* Th3Ga2 [P4/mbm], (100) surface: DFT-r2SCAN surface energy per unit area 1.30 J m⁻²